compound  case  method  remark  net s spin on the atom (in its PAW sphere) [electrons]  net p spin on the atom (in its PAW sphere) [electrons]  net d spin on the atom (in its PAW sphere) [electrons]
a-InGaZnO4 (cooling rate 270 K/ps)  In atom (neighbours O at 2.04, 2.09, 2.10, 2.18 and 2.26 Å; nearest metal In at 3.13 Å; 4.93 Å from the defect) at an O vacancy (charge +1; the missing O was bonded to 2 Ga and 1 Zn; nearest metals Ga at 1.8 Å, Ga at 2.0 Å, Zn at 2.5 Å, Zn at 3.1 Å and In at 3.3 Å)  DFT-r2SCAN  a learned potential made the glass; this form is never the stable one in HSE06  0.002  0.002  0.001